r2SCAN meta-GGA run on FeCo2AlC [P4/mmm, tetragonal], -1% (100) biaxial strain (remark: without LO-TO splitting) finished: highest Γ-point phonon frequency = 741 cm-1
vdW-DF-cx run on FePdNi4 [F-43m, cubic] finished: electronic DOS in a window of about ±0.2 eV centered on the Fermi energy = 1.171 states/eV per atom, spin polarization P close to the Fermi level = -42.15 %, maximum site-projected spin moment = 3.017 μB
DFT (PBEsol) run on KCd2BO3BrCl [R3, rhombohedral] finished: directional harmonic mean hole mass ⟨1/mh*⟩⁻¹ = 2.145 m_0, Voigt–Reuss–Hill shear modulus = 8.36 GPa, E_Hill = 22.39 GPa, second-order elastic constant C11 = 55.96 GPa, second-order elastic constant C12 = 23.16 GPa
HSE06 hybrid DFT run on Hg2Mg2Se3Te [P-4m2, tetragonal] finished: minimum optical phonon frequency ω_min at the Γ point (imaginary modes negative) = 18.92 cm-1
r²SCAN+rVV10 run on Sn2Te3 [R-3m, rhombohedral] finished: length of lattice vector a = 4.226 Å, length of lattice vector c = 30.79 Å, density ρ = 6.488 g/cm³, average nearest-neighbor distance ⟨dNN⟩ = 2.990 Å
GLLB-SC run on TlHSe [I4mm, tetragonal] (remark: doubtful) finished: effective mass of electrons = 0.47 m_0
DFT (PBEsol) run on WMoPtAl9 [P312, trigonal] finished: compression modulus = 143 GPa
PET-OMAD-S (machine-learned potential) run on A15 Mo3Sn [Pm-3n] finished: polycrystalline Poisson's ratio ν (Hill average) = 0.283, vL (polycrystal) = 5.998 km s⁻¹, polycrystalline shear wave velocity = 3.298 km s⁻¹, ΘD (elastic) = 432.5 K
r2SCAN meta-GGA run on TlAl3P4 [P3m1] finished: density ρ = 3.845 g/cm³, average nearest-neighbor distance ⟨dNN⟩ = 2.396 Å, length of lattice vector a = 3.953 Å, length of lattice vector c = 13.06 Å, mean Tl-site bond distance (CN = 4) = 2.542 Å
r2SCAN meta-GGA run on BaCu2 [P6/mmm, hexagonal] finished: ΔEf = 0.0 eV/atom
r²SCAN+rVV10 run on ZrSc2Fe3Pt6 [C2/m, monoclinic] finished: net spin moment = 0.6 μB per atom
DFT (PBEsol) run on MoCo [P4/mmm], +2% biaxial strain in the (001) plane finished: volume per atom = 13 Å3/atom
DFT (PBEsol) run on Ra2SrBr6 [P-62m], on the lattice of Ba2SrBr6 (remark: without LO-TO splitting) finished: highest Γ-point phonon frequency = 153 cm-1
DFT (PBEsol) run on NaGeSb [R3m] finished: Voigt–Reuss–Hill shear modulus = 16.90 GPa, E_Hill = 42.68 GPa, second-order elastic constant C11 = 69.37 GPa, second-order elastic constant C12 = 17.18 GPa, second-order elastic constant C13 = 17.08 GPa, second-order elastic constant C33 = 38.48 GPa
r²SCAN+rVV10 run on YSc2Ni3 [P4/mmm], on the lattice of YSc2Pd3 finished: electronic DOS in a window of about ±0.2 eV centered on the Fermi energy = 0.726 states/eV per atom
r2SCAN meta-GGA run on Al3GaSiO8 [Cm, monoclinic] finished: avg. distance from Al to its 4 NNs = 1.801 Å, avg. distance from Ga to its 4 NNs = 1.932 Å
SCAN run on 4H-germanium [P6_3/mmc, hexagonal], +2.4% (11-20) biaxial strain finished: strain energy Es = 12.42 meV/atom, half-trace of the in-plane stress tensor (compression negative) = 3.638 GPa
TPSS run on Cd2HgBe2Se5 [R3m] (remark: doubtful: it includes the strain energy of another functional's geometry) finished: ΔEf = -0.5 eV/atom
revTPSS run on TiAl3-type TaPd3, +1.5% (001) biaxial strain finished: electronic DOS in a window of about ±0.2 eV centered on the Fermi energy = 0.366 states/eV per atom, Fermi-surface average of vF = 5.234 10⁵ m/s, strain energy Es = 6.910 meV/atom, half-trace of the in-plane stress tensor (compression negative) = 4.762 GPa
DFT-LDA run on CeFeGe3 [I4mm], +1% uniaxial strain along [001] finished: volume per atom = 17 Å3/atom
HISS run on KLiCu2Br4 [I222] finished: volume per atom = 29 Å3/atom
HSE06 hybrid DFT run on MgCd2S2Te [P3m1, trigonal], +1.5% (0001) biaxial strain finished: volume per atom = 28 Å3/atom
HSE06 hybrid DFT run on NaBaScWO6 [F-43m, cubic] finished: calculated Eg^dir = 3.773 eV
r2SCAN meta-GGA run on ordered In0.8Al0.2Sb [R3m, rhombohedral] finished: directional harmonic mean hole mass ⟨1/mh*⟩⁻¹ = 0.058 m_0
SG4 run on Ag6Zn [C2/m] finished: electronic DOS in a window of about ±0.2 eV centered on the Fermi energy = 0.275 states/eV per atom
TASK run on GdOCl [P4/nmm] finished: maximum site-projected spin moment = 6.757 μB
AM05 run on tungsten [Pm-3n, cubic], -0.75% (001) biaxial strain finished: calculated bandgap = 0.0 eV [observed: unstrained W (β, Pm-3n): band gap 0 eV (a metal, no gap)]
HSE06 hybrid DFT run on TlGa3Al2P6 [P3m1, trigonal] finished: volume per atom = 21 Å3/atom
DFT (PBEsol) run on RuSi [F-43m] finished: E − E(CsCl-type) = 1079 meV/atom
PET-OMat-S+D3(BJ) (machine-learned potential) run on H3SBr [R3m, rhombohedral], uniaxial strain ε = +3% along [1-100] finished: minimum optical phonon frequency ω_min at the Γ point (imaginary modes negative) = 111.5 cm-1
HSE06 hybrid DFT run on BaSiP2O8 [C2/m, monoclinic], uniaxial strain ε = -3% along [010] finished: calculated bandgap = 7.3 eV
HSE06 hybrid DFT run on AgBS2 [C2/m, monoclinic] finished: ΔEf = -0.2 eV/atom